Calculated properties

formula, space group, case, theory, result, measured
FeIr3, "Pm-3m, no. 221", "molybdenum-for-iron substitution, 1 in 8", r2SCAN, cell length a 3.819 Å; average distance from the dopant site to its 12 nearest neighbors 2.701 Å; volume change per atom 0.640 %, -
MgHf2Ni9, "C2/m, no. 12", "copper-for-nickel substitution (site 2 of 3), 1 in 27", PBEsol, cell length a 8.247 Å; lattice constant b 4.762 Å; unit-cell parameter c 8.252 Å; average distance from the dopant site to its 6 nearest neighbors 2.425 Å; volume change per atom 0.271 %, -
Cd3HgZn2S6, "P3m1, no. 156", -, r2SCAN, cell length a 8.064 Å; unit-cell parameter c 20.00 Å, -
CaTcF6, "Fm-3m, no. 225", -, r2SCAN, cell length a 8.347 Å, -
indium nitride, -, "manganese-for-indium substitution, 6.25% Mn", r2SCAN, cell length a 3.531 Å; unit-cell parameter c 5.703 Å; average distance from the dopant site to its 4 nearest neighbors 1.992 Å; volume change per atom -1.599 %, -
ScTaS4, "P2/m, no. 10", "phosphorus-for-sulfur substitution (next to 2 Sc and 1 Ta), 1 in 16", r2SCAN+D3(BJ), cell length a 5.666 Å; lattice constant b 3.536 Å; unit-cell parameter c 6.224 Å; average distance from the dopant site to its 3 nearest neighbors 2.534 Å; volume change per atom -1.319 %, -
Ta3W3Mo2, "Immm, no. 71", -, r2SCAN, cell length a 3.204 Å; lattice constant b 4.551 Å; unit-cell parameter c 18.10 Å; mass per unit volume 16.19 g/cm³; average nearest-neighbour interatomic distance 2.735 Å; shortest interatomic distance 2.691 Å, -
LaScCu2O4, "C2/m, no. 12", -, r2SCAN, cell length a 6.146 Å; lattice constant b 3.549 Å; unit-cell parameter c 11.40 Å; mass per unit volume 5.006 g/cm³; average nearest-neighbour interatomic distance 1.933 Å; average distance between La and its 6 nearest neighbours 2.371 Å, -
K2NiF4-type dicalcium silicate, -, "selenium-for-silicon substitution, 1 in 5", HSE06, cell length a 3.634 Å; unit-cell parameter c 11.71 Å; average distance from the dopant site to its 6 nearest neighbors 1.960 Å; volume change per atom 4.565 %, -
SrAg2, "C2/c, no. 15", -, r2SCAN, cell length a 9.091 Å; lattice constant b 8.254 Å; unit-cell parameter c 4.821 Å; mass per unit volume 6.569 g/cm³; average nearest-neighbour interatomic distance 2.975 Å; average distance between Sr and its 16 nearest neighbours 3.574 Å, -
RbPtF6, "R-3m, no. 166", -, r2SCAN, cell length a 7.682 Å; unit-cell parameter c 7.510 Å; mass per unit volume 5.122 g/cm³; average nearest-neighbour interatomic distance 2.032 Å; average distance between Rb and its 12 nearest neighbours 2.972 Å, -
Nb7V, "I4/mmm, no. 139", -, r2SCAN, cell length a 4.625 Å; unit-cell parameter c 13.06 Å, -
Hf3TaAl2C2, "P3m1, no. 156", "scandium-for-hafnium substitution (site 2 of 3), 1 in 12", r2SCAN, cell length a 3.208 Å; unit-cell parameter c 14.28 Å; average distance from the dopant site to its 3 nearest neighbors 2.272 Å; volume change per atom 0.296 %, -
ordered InAs0.75Sb0.25, "I-42m, no. 121", -, r2SCAN, cell length a 6.228 Å; unit-cell parameter c 12.44 Å, -
Ti5Ge3O, P63/mcm, "Mn substituting for Ti (8-fold site), 1 in 20", r2SCAN, cell length a 7.472 Å; unit-cell parameter c 5.179 Å; average distance from the dopant site to its 8 nearest neighbors 2.549 Å; volume change per atom -1.329 %, -
Fe5Ga, C2/m, -, r2SCAN, "cell length a 8.590 Å; lattice constant b 4.078 Å; unit-cell parameter c 5.017 Å; mass per unit volume 8.081 g/cm³; average nearest-neighbour interatomic distance 2.460 Å; ∠(a, c) of the conventional cell 125.3 deg", -
Hg2Zn3Te5, Cm, -, HSE06, "cell length a 14.78 Å; lattice constant b 4.457 Å; unit-cell parameter c 10.93 Å; mass per unit volume 6.541 g/cm³; average nearest-neighbour interatomic distance 2.695 Å; ∠(a, c) of the conventional cell 119.4 deg", -
HfSn2SiO8, "Immm, no. 71", -, HSE06, cell length a 6.141 Å; lattice constant b 6.529 Å; unit-cell parameter c 6.641 Å, -
CaLaAl2Si2, "P-3m1, no. 164", "zirconium-for-calcium substitution, 1 in 4", r2SCAN, cell length a 4.191 Å; unit-cell parameter c 8.619 Å; average distance from the dopant site to its 12 nearest neighbors 3.141 Å; volume change per atom -3.846 %, -
Mo3S3Se2Te, "P3m1, no. 156", -, r2SCAN+D3(BJ), cell length a 3.272 Å; unit-cell parameter c 19.26 Å, -
TaIrSi, "P21/m, no. 11", "zinc-for-silicon substitution (next to 5 Ir and 4 Ta), 1 in 12", r2SCAN, cell length a 6.394 Å; lattice constant b 3.798 Å; unit-cell parameter c 10.95 Å; average distance from the dopant site to its 9 nearest neighbors 2.582 Å; volume change per atom 0.319 %, -
YSc4InN6, "P-3m1, no. 164", "carbon-for-nitrogen substitution (next to 3 Sc and 3 Y), 1 in 18", r2SCAN, cell length a 3.261 Å; unit-cell parameter c 15.89 Å; average distance from the dopant site to its 6 nearest neighbors 2.356 Å; volume change per atom 0.679 %, -
Sr4Zr4O11, P1, "Y substituting for Zr (site 4 of 4), 1 in 8", r2SCAN, cell length a 5.839 Å; lattice constant b 5.884 Å; unit-cell parameter c 8.251 Å; average distance from the dopant site to its 6 nearest neighbors 2.229 Å; volume change per atom 1.793 %, -
fluorite-type platinum dialuminide, "Fm-3m, no. 225", -, r2SCAN, cell length a 5.904 Å, a = 5.92 Å (cF12)